Relaxed structures from a DFT study of these cases:
- the reaction Sn* + F* + C2H6(g) → Sn(C2H5)* + HF(g) at a top Sn atom (originally bonded to 5 O and 1 F) on fluorinated rutile SnO2(110), with 9.3 F per nm²
- the reaction Sn(C2H5)* + 3 F* → Sn vacancy + SnF3(C2H5)(g) at a top Sn atom (originally bonded to 5 O and 1 F) on fluorinated rutile SnO2(110), with 9.3 F per nm²
- the reaction Sn* + 4 F* → Sn vacancy + SnF4(g) at a top Sn atom (originally bonded to 5 O and 1 F) on fluorinated rutile SnO2(110), with 9.3 F per nm²
- the reaction Sn* + 4 F* + C2H6(g) → Sn vacancy + SnF3(C2H5)(g) + HF(g) at a top Sn atom (originally bonded to 5 O and 1 F) on fluorinated rutile SnO2(110), with 9.3 F per nm²
- the reaction Sn* + F* + Zn(C2H5)2(g) → Sn(C2H5)* + ZnF(C2H5)(g) at a top Sn atom (originally bonded to 5 O and 1 F) on fluorinated rutile SnO2(110), with 9.3 F per nm²
- the reaction Sn* + 4 F* + Zn(C2H5)2(g) → Sn vacancy + SnF3(C2H5)(g) + ZnF(C2H5)(g) at a top Sn atom (originally bonded to 5 O and 1 F) on fluorinated rutile SnO2(110), with 9.3 F per nm²
- a top Sn atom (originally bonded to 5 O and 1 F) carrying 1 C2H5 (the surface has 1 F fewer) on fluorinated rutile SnO2(110), with 9.3 F per nm²

They can include metastable forms and reference structures, such as a clean host or a free molecule. Learned potentials proposed many of the starting structures, and made any amorphous part.

A slab (C2F23H5O84Sn48), relaxed in r2SCAN+rVV10 with the first 78 atoms held:
162
Lattice="11.7086 0 0 4.0184 10.9974 0 0 0 35" pbc="T T F"
F 2.622 1.834 6.001
F 5.241 3.667 6.001
F 7.865 5.499 6.001
F 10.487 7.33 6.001
F 13.108 9.16 6
F 4.019 10.996 6
F 7.162 0.92 6.77
F 9.783 2.751 6.77
F 12.404 4.586 6.769
F 3.317 6.419 6.77
F 5.939 8.251 6.77
F 8.559 10.085 6.769
Sn 11.705 0.003 7.896
Sn 2.618 1.837 7.897
Sn 5.239 3.67 7.898
Sn 7.86 5.502 7.898
Sn 10.481 7.336 7.897
Sn 13.102 9.168 7.897
O 9.626 0.187 8.003
O 4.697 1.655 8.011
O 12.247 2.02 8.004
O 7.318 3.487 8.01
O 3.159 3.853 8.006
O 9.939 5.321 8.011
O 5.781 5.686 8.006
O 12.56 7.154 8.012
O 8.402 7.519 8.005
O 3.473 8.987 8.01
O 11.023 9.352 8.005
O 6.094 10.82 8.011
Sn 5.851 0.004 8.1
Sn 8.472 1.837 8.101
Sn 11.093 3.67 8.098
Sn 13.714 5.503 8.1
Sn 4.627 7.336 8.1
Sn 7.248 9.169 8.099
O 7.161 0.921 9.353
O 9.782 2.755 9.352
O 12.402 4.587 9.352
O 3.316 6.42 9.352
O 5.937 8.254 9.352
O 8.558 10.087 9.352
O 11.704 0.006 9.982
O 2.617 1.838 9.983
O 5.239 3.671 9.983
O 7.86 5.503 9.983
O 10.481 7.336 9.983
O 13.102 9.17 9.983
Sn 1.308 0.92 11.277
Sn 3.929 2.753 11.277
Sn 6.55 4.586 11.278
Sn 9.171 6.419 11.278
Sn 11.792 8.252 11.277
Sn 14.413 10.085 11.277
O 9.217 0.772 11.363
Sn 7.162 0.921 11.416
O 5.106 1.071 11.364
O 11.839 2.604 11.364
Sn 9.783 2.753 11.415
O 7.727 2.903 11.363
O 2.751 4.437 11.364
Sn 12.404 4.586 11.414
O 10.348 4.736 11.364
O 5.373 6.27 11.362
Sn 3.317 6.42 11.415
O 12.969 6.569 11.362
O 7.994 8.103 11.363
Sn 5.938 8.252 11.415
O 3.882 8.402 11.363
O 10.614 9.936 11.362
Sn 8.559 10.085 11.415
O 6.503 10.235 11.362
O 11.706 0.004 12.594
O 2.618 1.837 12.595
O 5.239 3.671 12.595
O 7.86 5.504 12.595
O 10.482 7.336 12.595
O 13.102 9.169 12.594
O 7.16 0.924 13.469
O 9.768 2.749 13.457
O 12.403 4.59 13.451
O 3.315 6.422 13.454
O 5.935 8.254 13.451
O 8.569 10.097 13.456
Sn 11.705 0.007 14.628
Sn 2.615 1.838 14.628
Sn 5.238 3.672 14.629
Sn 7.861 5.506 14.629
Sn 10.479 7.337 14.629
Sn 13.101 9.171 14.629
O 9.649 0.153 14.692
O 4.671 1.691 14.7
O 12.268 1.988 14.67
O 7.293 3.525 14.7
O 3.181 3.821 14.681
O 9.915 5.354 14.682
O 5.804 5.656 14.681
O 12.536 7.187 14.688
O 8.425 7.488 14.671
O 3.45 9.021 14.688
O 11.047 9.318 14.692
O 6.071 10.853 14.682
Sn 5.86 0.013 14.804
Sn 8.461 1.831 14.804
Sn 11.089 3.668 14.756
Sn 13.712 5.504 14.771
Sn 4.627 7.338 14.771
Sn 7.251 9.172 14.756
O 7.165 0.916 16.126
O 9.797 2.751 16.063
O 12.401 4.581 16.063
O 3.317 6.419 16.066
O 5.944 8.254 16.063
O 8.556 10.071 16.063
O 0.007 0.009 16.69
O 2.585 1.854 16.688
O 5.225 3.691 16.689
O 7.855 5.539 16.688
O 10.473 7.328 16.691
O 13.104 9.168 16.69
Sn 3.915 2.758 17.923
Sn 6.55 4.601 17.924
Sn 11.788 8.249 17.929
Sn 14.418 10.088 17.929
Sn 1.304 0.924 17.952
O 5.032 1.1 18.011
O 7.725 2.983 18.012
Sn 9.169 6.424 17.952
O 12.944 6.602 18.036
O 3.86 8.437 18.036
O 9.269 0.742 18.071
O 11.857 2.575 18.068
Sn 9.784 2.76 18.138
O 2.771 4.411 18.052
Sn 12.401 4.59 18.147
O 10.323 4.772 18.053
O 5.39 6.243 18.053
Sn 3.312 6.425 18.148
O 8.015 8.076 18.069
Sn 5.936 8.256 18.148
O 10.625 9.877 18.07
Sn 8.553 10.087 18.138
O 6.478 10.271 18.053
Sn 7.152 0.934 18.287
F 2.606 1.851 19.28
F 5.251 3.653 19.265
F 7.852 5.519 19.28
F 10.489 7.322 19.282
F 13.118 9.147 19.263
F 4.025 10.99 19.282
F 12.395 4.598 20.049
F 3.307 6.433 20.049
F 5.931 8.265 20.049
F 9.727 2.738 20.05
F 8.596 10.136 20.05
C 7.024 1.121 20.447
H 5.949 1.122 20.624
H 7.44 2.112 20.627
H 8.809 0.05 21.071
H 11.351 10.054 21.052
C 7.734 0.051 21.247
H 7.579 0.257 22.31

A slab (C2F23H5O84Sn48), relaxed in r2SCAN+rVV10 with the first 78 atoms held:
162
Lattice="11.7086 0 0 4.0184 10.9974 0 0 0 35" pbc="T T F"
F 2.622 1.834 6.001
F 5.241 3.667 6.001
F 7.865 5.499 6.001
F 10.487 7.33 6.001
F 13.108 9.16 6
F 4.019 10.996 6
F 7.162 0.92 6.77
F 9.783 2.751 6.77
F 12.404 4.586 6.769
F 3.317 6.419 6.77
F 5.939 8.251 6.77
F 8.559 10.085 6.769
Sn 11.705 0.003 7.896
Sn 2.618 1.837 7.897
Sn 5.239 3.67 7.898
Sn 7.86 5.502 7.898
Sn 10.481 7.336 7.897
Sn 13.102 9.168 7.897
O 9.626 0.187 8.003
O 4.697 1.655 8.011
O 12.247 2.02 8.004
O 7.318 3.487 8.01
O 3.159 3.853 8.006
O 9.939 5.321 8.011
O 5.781 5.686 8.006
O 12.56 7.154 8.012
O 8.402 7.519 8.005
O 3.473 8.987 8.01
O 11.023 9.352 8.005
O 6.094 10.82 8.011
Sn 5.851 0.004 8.1
Sn 8.472 1.837 8.101
Sn 11.093 3.67 8.098
Sn 13.714 5.503 8.1
Sn 4.627 7.336 8.1
Sn 7.248 9.169 8.099
O 7.161 0.921 9.353
O 9.782 2.755 9.352
O 12.402 4.587 9.352
O 3.316 6.42 9.352
O 5.937 8.254 9.352
O 8.558 10.087 9.352
O 11.704 0.006 9.982
O 2.617 1.838 9.983
O 5.239 3.671 9.983
O 7.86 5.503 9.983
O 10.481 7.336 9.983
O 13.102 9.17 9.983
Sn 1.308 0.92 11.277
Sn 3.929 2.753 11.277
Sn 6.55 4.586 11.278
Sn 9.171 6.419 11.278
Sn 11.792 8.252 11.277
Sn 14.413 10.085 11.277
O 9.217 0.772 11.363
Sn 7.162 0.921 11.416
O 5.106 1.071 11.364
O 11.839 2.604 11.364
Sn 9.783 2.753 11.415
O 7.727 2.903 11.363
O 2.751 4.437 11.364
Sn 12.404 4.586 11.414
O 10.348 4.736 11.364
O 5.373 6.27 11.362
Sn 3.317 6.42 11.415
O 12.969 6.569 11.362
O 7.994 8.103 11.363
Sn 5.938 8.252 11.415
O 3.882 8.402 11.363
O 10.614 9.936 11.362
Sn 8.559 10.085 11.415
O 6.503 10.235 11.362
O 11.706 0.004 12.594
O 2.618 1.837 12.595
O 5.239 3.671 12.595
O 7.86 5.504 12.595
O 10.482 7.336 12.595
O 13.102 9.169 12.594
O 7.164 0.918 13.469
O 9.773 2.742 13.456
O 12.407 4.585 13.451
O 3.318 6.417 13.454
O 5.938 8.249 13.451
O 8.573 10.09 13.456
Sn 11.708 0.004 14.628
Sn 2.618 1.835 14.628
Sn 5.24 3.669 14.629
Sn 7.862 5.502 14.629
Sn 10.481 7.333 14.629
Sn 13.104 9.167 14.629
O 9.652 0.151 14.7
O 4.674 1.688 14.693
O 12.27 1.986 14.681
O 7.294 3.521 14.692
O 3.183 3.818 14.688
O 9.916 5.351 14.671
O 5.806 5.653 14.688
O 12.538 7.184 14.681
O 8.426 7.485 14.682
O 3.452 9.018 14.681
O 11.049 9.315 14.7
O 6.073 10.852 14.67
Sn 5.862 0.01 14.803
Sn 8.463 1.829 14.804
Sn 11.09 3.667 14.756
Sn 13.714 5.501 14.771
Sn 4.629 7.336 14.771
Sn 7.252 9.171 14.757
O 7.158 0.925 16.126
O 9.786 2.768 16.062
O 12.397 4.586 16.063
O 3.316 6.42 16.066
O 5.941 8.259 16.063
O 8.545 10.088 16.063
O 2.606 1.833 16.69
O 5.238 3.672 16.689
O 7.868 5.512 16.691
O 10.485 7.299 16.689
O 13.117 9.148 16.688
O 4.048 10.985 16.688
Sn 3.923 2.751 17.928
Sn 6.554 4.59 17.929
Sn 11.792 8.238 17.924
Sn 14.427 10.081 17.923
O 9.292 0.741 18.01
Sn 1.311 0.918 17.953
O 2.773 4.402 18.035
O 5.398 6.238 18.036
Sn 9.172 6.415 17.954
O 10.617 9.856 18.012
O 5.054 1.1 18.07
O 11.864 2.569 18.053
Sn 9.789 2.752 18.138
O 7.717 2.962 18.07
Sn 12.406 4.583 18.147
O 10.327 4.763 18.069
Sn 3.32 6.414 18.148
O 12.951 6.597 18.053
O 8.018 8.067 18.054
Sn 5.94 8.25 18.148
O 3.862 8.428 18.052
Sn 8.558 10.079 18.139
O 6.485 10.264 18.069
Sn 7.171 0.908 18.285
F 2.61 1.849 19.283
F 5.222 3.695 19.261
F 7.852 5.514 19.284
F 10.49 7.32 19.281
F 13.091 9.186 19.264
F 4.028 10.988 19.279
F 12.411 4.572 20.049
F 3.325 6.406 20.049
F 5.944 8.244 20.049
F 9.748 2.701 20.05
F 8.617 10.101 20.051
C 7.295 0.727 20.445
H 8.369 0.732 20.625
H 10.9 10.734 20.63
H 5.506 1.805 21.042
H 6.984 2.794 21.039
C 6.578 1.802 21.233
H 6.714 1.599 22.299
